Simulation summary

formula, symmetry, system, theory, conduction band minimum below the vacuum level [eV]
La2 O2 Te1, I4/mmm, "(103) surface, top layer O, then La2Te, from the bulk band edges", HSE, 1.64
Cu1 P2, P21/c, "(100) surface, top layer Cu, then P, from the bulk band edges", r²SCAN, 3.23
LiNbO3-type ZnTiO3, R3c, "(11-20) surface, ending in half a plane of O over half a plane of O and O, from the bulk band edges", HSE, 3.04
Ba2MgB6O12, R-3, "(10-11) surface, ending in O over O and 2 B, from the bulk band edges", HSE, 0.67